Calculated properties

| crystal | case | theory | remark | result |
|---|---|---|---|---|
| amorphous In-Ga-Zn oxide (In:Ga:Zn = 1:1:2) | Ga atom (neighbours O at 1.81, 1.85, 1.88 and 1.94 Å; nearest metal Zn at 2.82 Å; 2.52 Å from the defect) at interstitial H (charge 0; as H on metal; nearest metals Zn at 1.8 Å, Zn at 1.8 Å, Ga at 2.5 Å, Zn at 2.9 Å and Zn at 3.0 Å) | LAK on r2SCAN geometries | a learned potential made the glass; the structure isn't a minimum in HSE06; this form is never the stable one in HSE06 | net s spin on the atom (in its PAW sphere) -0.003 electrons; net p spin on the atom (in its PAW sphere) -0.005 electrons; net d spin on the atom (in its PAW sphere) -0.001 electrons |
| a-SiO$_{2}$ with CH$_{3}$ bonded to surface Si at 4.1 groups/nm² | C atom (in C5H8O2; bonded to O and 3 C; C-O 1.42 Å, C-C 1.49 to 1.52 Å) of reacted acetylacetone (enol) (turned into C6H11O2 (with CH3 from the slab, on Si)), surface concentration Γ = 0.69 nm⁻² | r2SCAN ΔSCF on r2SCAN+rVV10 geometries | not checked against measurements; one small patch, and a learned potential made the glass; other products may be lower | core-level C 1s binding-energy shift (relative to C bonded to O and 2 C in gaseous Hacac, 1.31, 1.38 and 1.49 Å from its heavy neighbours) -1.51 eV; initial-state part of the C 1s shift (relative to C bonded to O and 2 C in gaseous Hacac, 1.31, 1.38 and 1.49 Å from its heavy neighbours) -0.80 eV; final-state (screening) part of the C 1s shift (relative to C bonded to O and 2 C in gaseous Hacac, 1.31, 1.38 and 1.49 Å from its heavy neighbours) -0.71 eV |